First-principles data

zircon-type O<sub>4</sub>SiZr, interstitial platinum
functional: DD-RSH-CAM
shortest Pt–Si separation, defect charge -3: 2.22 angstrom